V6AlGe (Pm-3), neutral Ge-on-Al antisite, 32-atom cell, from the pure elements by PBEsol => defect formation energy -1.01 eV